According to r2SCAN+rVV10, ZnO(0001)A/SrZnO2(001) has an ideal work of separation (W_sep) of 2.16 J/m2, a minimum atom–atom distance between film and substrate of 1.93 angstrom and an interface dipole potential step ΔV of 0.247 eV.

At the r2SCAN+rVV10 level, Hf2S(10-10)/Te(10-10), coincidence cell 2 shows a minimum atom–atom distance between film and substrate of 2.72 angstrom and an interface dipole potential step ΔV of -0.615 eV.

At the r2SCAN+rVV10 level, CuPd(110) deposited on SrO-terminated cubic perovskite-type SrTiO3(001) shows an interfacial separation of 2.39 angstrom.

According to r2SCAN+rVV10, ZrSi2(001)/Al4CO4(010) has a minimum atom–atom distance between film and substrate of 1.74 angstrom and an interface dipole potential step ΔV of -0.266 eV.

According to r2SCAN+rVV10 with HSE06 band edges, Ir3Si4(100)/SrMg2Bi2(10-11) (remark: this method failed a lab check: a barrier's change between two metals on one substrate) has an n-type Schottky barrier height of 0.776 eV.

According to r2SCAN+rVV10, P63/mmc Mg(10-11) on Pm-3m LaPd3(110) has an ideal work of separation (W_sep) of 2.97 J/m2, a minimum atom–atom distance between film and substrate of 2.53 angstrom and a work function of Mg minus that of LaPd3 of -0.365 eV.

According to r2SCAN+rVV10, monolayer BiOCl on Mo(110) (remark: the sheet didn't stay whole) has an unrelaxed interfacial cleavage energy of 1.93 J/m2, an interfacial spacing of 2.34 angstrom, a contact work function of 4.65 eV and a vacuum level shift on adding the 2D layer of -0.186 eV.

According to r2SCAN+rVV10 with HSE06 band edges, Fd-3m Si(100) on Pa-3 ZnSe2(100) has a valence-band offset (Si minus ZnSe2) of -0.345 eV and a conduction-band offset (Si minus ZnSe2) of -0.882 eV.

At the HSE06 + SOC level, a ZnO/Mg0.375Cd0.0625Zn0.5625O heterostructure on a (10−10) ZnO substrate (remark: this method failed a lab check: barrier for holes) shows a valence-band offset (ZnO minus Mg0.375Cd0.0625Zn0.5625O) of 0.310 eV.

At the r2SCAN+rVV10 level, R-3c LaAlO3(01-12) on P4/nmm Bi2OS2(001) shows a minimum atom–atom distance between film and substrate of 2.52 angstrom.

At the r2SCAN+rVV10 level, Fm-3m NaH(100) on C2/c BiVO4(010) shows an ideal work of separation (W_sep) of 0.611 J/m2, a minimum atom–atom distance between film and substrate of 1.93 angstrom and an interface dipole potential step ΔV of -1.57 eV.

At the r2SCAN+rVV10 level, AgBr(111)/InP(111)A, coincidence cell 4 shows an ideal work of separation (W_sep) of 1.04 J/m2, a minimum atom–atom distance between film and substrate of 2.37 angstrom and an interface dipole potential step ΔV of 1.10 eV.